Calculated properties

[r2SCAN+rVV10] freestanding (010)-oriented monoclinic ZrO2 (P21/c) thin film with a thickness of 6 cation layers, with 1 H2O taken up on each face per 27 Å² cell (remark: not checked against measurements; sensitive to the arrangement of H): vacuum-level difference ΔE_vac between the two sides (absolute value) = 0.27 eV, IP − IP_bare (each from the bulk valence band edge and averaged over both faces) = -1.11 eV
[r2SCAN on r2SCAN+rVV10 geometries] a free-standing (001) film of 6 cation layers cut from tetragonal (P42/nmc) Hf0.5Zr0.5O2, indexed on a 3.6 × 3.6 × 5.2 Å cell, Hf and Zr in alternate planes, with 3 H2O taken up on each face per 26 Å² cell (remark: not checked against measurements; the film left that phase as it relaxed, and what it became depends on the search; some molecules are loosely bound and turn easily; sensitive to the arrangement of H): vacuum-level difference ΔE_vac between the two sides (absolute value) = 0.00 eV
[PBEsol on r2SCAN+rVV10 geometries] freestanding (001)-oriented tetragonal HfO2 (P42/nmc) thin film with a thickness of 6 cation layers, indexed on a 3.6 × 3.6 × 5.2 Å cell, with 4 H2O taken up on each face per 25 Å² cell (remark: not checked against measurements; the film left that phase as it relaxed, and what it became depends on the search; some molecules are loosely bound and turn easily; sensitive to the arrangement of H): vacuum-level difference ΔE_vac between the two sides (absolute value) = 1.27 eV